Computed values

GeMgO2 (P2_1/m), in the unit cell of SnMgO2; PW91; electron band mass 0.53 m₀
scandium indium aluminum oxide ScInAl2O6 (R3); PBEsol; electron band mass 0.42 m₀
Mg6MnO8 (Fm-3m); PBEsol; electron band mass 3.12 m₀
GeSi2N4 (P2_1/m); PBE+D3(BJ) (remark: doubtful); electron band mass 0.51 m₀
WSi3O8 (C2); PBE (remark: doubtful: a missing or small moment may come from starting with too little spin, or none); electron band mass 3.24 m₀
In4YSc3N8 (P3m1), -1% biaxial strain in the (11-20) plane; r2SCAN; electron band mass 0.22 m₀
Zr-Co-Bi compound ZrCoBi (F-43m), +4.5% biaxial strain in (110), no Poisson relaxation; LDA (remark: doubtful); electron band mass 1.81 m₀
zinc indium aluminum oxide Zn2InAl3O8 (R-3m), at 4 GPa; PBE; electron band mass 0.29 m₀
cadmium zinc selenide CdZn3Se4 (Pmm2); PBE+D3; electron band mass 0.08 m₀
Al5P2As3 (R3m), +1% (0001) biaxial strain; r2SCAN; electron band mass 0.33 m₀
barium strontium titanium oxide BaSrTi2O6 (Pm); TPSS; electron band mass 0.65 m₀
SnSiO4 (C222_1); PBEsol; electron band mass 0.57 m₀
rock-salt CaO (Fm-3m), at 0.5 GPa; LDA; electron band mass 0.52 m₀; vs experiment: CaO (phase not stated) at ambient pressure: electron mass 0.68 m_e (700 to 800 K, polaron, Hall mobility)
BaSnGe3O9 (P-6c2); PBEsol; electron band mass 0.37 m₀
tin zirconium titanium oxide Sn2ZrTiO6 (Pmm2), uniaxial ε_[010] = +3%, ε_⊥ = 0; r2SCAN (remark: doubtful); electron band mass 0.55 m₀
rock-salt AgCl (Fm-3m), -0.75% uniaxial strain along [110]; PBEsol+D3; electron band mass 0.25 m₀; vs experiment: unstrained AgCl (Fm-3m): electron mass 0.43 m_e
copper aluminum gallium oxide Cu2AlGaO4 (P-3m1), -1.6% (10-10) biaxial strain; PBE; electron band mass 0.54 m₀
Te2Nb2O9 (Fdd2); PBEsol; electron band mass 1.14 m₀
HfGe3O8 (P2/m); PBE; electron band mass 0.26 m₀
LaSbIn2O6 (P-3m1); WC; electron band mass 0.65 m₀
Zn2NBr (Pnma); PBE; electron band mass 0.22 m₀
MgSiO3 (R32); PBE; electron band mass 0.39 m₀
SnSi5C6 (P3m1), at 6 GPa; PBE; electron band mass 0.41 m₀
Cd2SiGeO6 (R3); PBE; electron band mass 0.22 m₀